DFT results

Task: estimate the r2SCAN meta-GGA result for WHfLi<sub>2</sub>O<sub>6</sub> (#146).
Answer: density 7.39 g/cc, formation energy with respect to competing phases 41 meV per atom and cohesive energy (E<sub>coh</sub>) 6.25 eV per atom

Q: What does r2SCAN meta-GGA give for Zr2TaFe8Al (R3m)?
A: The density is 8.32 g/cc, the formation energy with respect to competing phases is 32 meV per atom, the cohesive energy (E<sub>coh</sub>) is 5.19 eV per atom and the electronic DOS g(E<sub>F</sub>) is 0.54 per eV per atom.

Q: What does r2SCAN meta-GGA give for Mo<sub>3</sub>B<sub>4</sub> (#71)?
A: The density is 8.18 g/cc, the formation energy with respect to competing phases is 61 meV per atom, the cohesive energy (E<sub>coh</sub>) is 6.38 eV per atom and the electronic DOS g(E<sub>F</sub>) is 0.42 per eV per atom.

Task: estimate the r2SCAN meta-GGA result for Sn<sub>7</sub>Sc<sub>3</sub> (#65).
Answer: density 6.76 g/cc, formation energy with respect to competing phases 44 meV per atom, cohesive energy (E<sub>coh</sub>) 3.87 eV per atom and electronic DOS g(E<sub>F</sub>) 0.36 per eV per atom

Task: estimate the r2SCAN+rVV10 result for ordered Ta<sub>0.5</sub>Nb<sub>2.5</sub>C<sub>2</sub> (#12).
Answer: density 8.88 g/cc, formation energy with respect to competing phases 54 meV per atom, cohesive energy (E<sub>coh</sub>) 7.94 eV per atom and electronic DOS g(E<sub>F</sub>) 0.28 per eV per atom

Q: What does r2SCAN meta-GGA give for Cd<sub>2</sub>Ge<sub>2</sub>As<sub>3</sub>P (#5)?
A: The density is 5.30 g/cc, the formation energy with respect to competing phases is 2 meV per atom and the cohesive energy (E<sub>coh</sub>) is 2.89 eV per atom.

Q: What does r2SCAN+rVV10 give for LiRhGa2 (Fm-3m)?
A: The density is 7.72 g/cc, the formation energy with respect to competing phases is -6 meV per atom, the cohesive energy (E<sub>coh</sub>) is 3.95 eV per atom and the electronic DOS g(E<sub>F</sub>) is 0.34 per eV per atom.

Task: estimate the r2SCAN+U result for Na2MgCrF7 (Imma).
Answer: density 3.15 g/cc and formation energy with respect to competing phases -2 meV per atom

Task: estimate the r2SCAN+rVV10 result for CdSb<sub>4</sub>Se<sub>7</sub> (#164).
Answer: density 6.03 g/cc, formation energy with respect to competing phases 20 meV per atom and cohesive energy (E<sub>coh</sub>) 2.96 eV per atom

Task: estimate the r2SCAN meta-GGA result for AgCa<sub>3</sub>O<sub>4</sub> (#221).
Answer: density 4.55 g/cc, formation energy with respect to competing phases 7 meV per atom, cohesive energy (E<sub>coh</sub>) 5.03 eV per atom and electronic DOS g(E<sub>F</sub>) 0.16 per eV per atom

Q: What does r2SCAN meta-GGA give for Mn3O4 (I41/amd)?
A: The density is 4.88 g/cc, the formation energy with respect to competing phases is -55 meV per atom and the cohesive energy (E<sub>coh</sub>) is 5.09 eV per atom.
Experiment gives Mn3O4 (I41/amd) a density of 4.856 g/cm³ (hausmannite, natural mineral, specific gravity) and a cohesive energy of 4.7774 eV per atom (298.15 K, atomisation enthalpy at 298 K).

Task: estimate the r2SCAN meta-GGA result for Ti<sub>2</sub>In<sub>2</sub>O<sub>7</sub> (#12).
Answer: density 4.82 g/cc, formation energy with respect to competing phases 33 meV per atom and cohesive energy (E<sub>coh</sub>) 5.72 eV per atom

Task: estimate the r2SCAN meta-GGA result for Y3Cu5 (Cmcm).
Answer: density 6.45 g/cc, formation energy with respect to competing phases 6 meV per atom, cohesive energy (E<sub>coh</sub>) 4.22 eV per atom and electronic DOS g(E<sub>F</sub>) 0.62 per eV per atom

Q: What does r2SCAN meta-GGA give for D1a Ni<sub>4</sub>W?
A: The density is 12.26 g/cc, the formation energy with respect to competing phases is -7 meV per atom, the cohesive energy (E<sub>coh</sub>) is 5.36 eV per atom and the electronic DOS g(E<sub>F</sub>) is 0.87 per eV per atom.

Task: estimate the r2SCAN+rVV10 result for FeTaGe (#62).
Answer: density 11.90 g/cc, formation energy with respect to competing phases -21 meV per atom, cohesive energy (E<sub>coh</sub>) 6.07 eV per atom and electronic DOS g(E<sub>F</sub>) 0.45 per eV per atom

Q: What does r2SCAN meta-GGA give for Cu<sub>19</sub>Ge (#123)?
A: The density is 9.15 g/cc, the cohesive energy (E<sub>coh</sub>) is 3.88 eV per atom and the electronic DOS g(E<sub>F</sub>) is 0.305 per eV per atom.